DFT results

Ca2Mg3Y (space group P4/mmm)
functional: DFT-PBEsol
electronic DOS in a window of about ±0.4 eV centered on the Fermi energy: 0.938 states/eV per atom

Ag1 Ga1 Pd1 Pt1 (space group #99), neutral point defect Vac_Ga, 32-atom supercell, elemental reference states
functional: DFT (r2SCAN)
remark: doubtful
ΔE_f: 1.66 eV

(100)-oriented Ni1 Sn4 surface (space group #125), film thickness 6.3 Å
functional: hybrid DFT (HSE06)
remark: doubtful
electronic DOS in a window of about ±0.2 eV centered on the Fermi energy: 0.185 states/eV per atom

(0001)-oriented Pt3 V1 surface (space group #194), film thickness 6.7 Å
functional: PBEsol+DMFT
maximum long-time d-shell magnetic moment in the paramagnetic phase: 0.598 μ_B
largest instantaneous d-shell magnetic moment: 2.035 μ_B
quasiparticle mass enhancement factor m*/m_b: 1.389

M-EuTaO4
functional: DFT (r2SCAN)
electronic DOS in a window of about ±0.4 eV centered on the Fermi energy: 0.173 states/eV per atom
spin polarization ratio near the Fermi energy: 98.78 %
largest on-site spin moment: 6.016 μ_B

GaAl4B3P8 (space group Cm), neutral Ga interstitial, 32-atom cell, from the pure elements
functional: MS-B86bl
remark: doubtful: it includes the strain energy of another functional's geometry
ΔE_f: 3.30 eV

HgZnSe2 (space group Cm), (010) surface, 8.3 Å film
functional: DFT (r2SCAN)
computed band gap: 1.39 eV

Ba2 In1 O6 Os1 (space group #225), neutral point defect Ba_In, periodic cell with 40 atoms
functional: DFT-PBEsol
remark: not the ground state
total spin moment per cell: 10.93 μ_B
largest on-site spin moment: 1.458 μ_B

Ir1 Mo1 (space group #123)
functional: SCAN+rVV10
electronic DOS in a window of about ±0.2 eV centered on the Fermi energy: 0.454 states/eV per atom
avg. Fermi velocity v_F: 7.803 10⁵ m/s

(100)-oriented Ru3 W1 surface (space group #139), film thickness 7.6 Å
functional: hybrid DFT (HSE06)
computed band gap: 0.00 eV

Ge3 N4 (space group #141), point defect Zn_Ge (4-fold site), 1 out of 12
functional: BLYP
remark: doubtful: it includes the strain energy of another functional's geometry
substitutional energy: 1.66 eV

Ag2 Cr1 Cs2 Te4 (space group #12)
functional: AM05
remark: doubtful: it includes the strain energy of another functional's geometry
E_f: -0.40 eV/atom

Cu1 Mn4 S8 (space group #216)
functional: HSEsol
remark: not the ground state
largest on-site spin moment: 3.657 μ_B

Cr5 V3 (space group #123), neutral point defect Va_Cr (next to 9 Cr and 5 V), supercell of 32 atoms, under chromium-rich conditions
functional: MS-PBEl
remark: doubtful: it includes the strain energy of another functional's geometry
ΔE_f: 3.43 eV

B4 Co4 Mg1 Sc1 (space group #123), neutral point defect Vac_Sc, periodic cell with 40 atoms
functional: DFT-PBEsol
electronic DOS in a window of about ±0.4 eV centered on the Fermi energy: 0.418 states/eV per atom

(100)-oriented K1 O5 Ru1 Sr2 surface (space group #71), film thickness 7.7 Å
functional: hybrid DFT (HSE06)
remark: not the ground state
largest on-site spin moment: 1.760 μ_B

Pd3 Sr2 (space group #15), point defect Ba_Sr, 1 out of 12
functional: DFT-PBEsol
electronic DOS in a window of about ±0.4 eV centered on the Fermi energy: 0.319 states/eV per atom

LaNb2Al4 (space group I4/mmm), neutral Nb vacancy, 28-atom cell
functional: HISS
electronic DOS in a window of about ±0.4 eV centered on the Fermi energy: 0.491 states/eV per atom

tetragonal BaWO4
functional: hybrid DFT (HSE06)
computed width of the largest electronic gap close to E_F: 6.339 eV
computed gap between the highest occupied and lowest unoccupied levels: 6.339 eV

ordered Ti0.5Zr1.5Pd (space group #99)
functional: DFT (r2SCAN)
electronic DOS in a window of about ±0.4 eV centered on the Fermi energy: 0.731 states/eV per atom

Al2 Rh2 Sr1 (space group #129)
functional: DFT-PBEsol
frequency of the lowest Γ-point optical mode (negative values denote imaginary frequencies): 68.82 1/cm

BeCd2O3 (space group Cmc21)
functional: r2SCAN+D3(BJ)-ATM
hole effective mass m_h* harmonically averaged over directions: 1.360 m_e

(010)-oriented Ba1 Bi1 Cu1 Se3 surface (space group #11), film thickness 10.4 Å
functional: DFT-PBEsol
electron affinity (EA): 3.40 eV

Ru2PtAl3 (space group Cmmm)
functional: PET-OMat-S (machine-learned potential)
remark: without LO-TO splitting
highest optical phonon frequency at Γ: 340 1/cm